DFT results

SrPd2Tl2 (Pnma), (113) surface
functional: r2SCAN
work function: 3.59 eV

InGe2SbTe5 (01-12) (#156)
functional: r²SCAN+rVV10
surface energy: 0.42 J/m2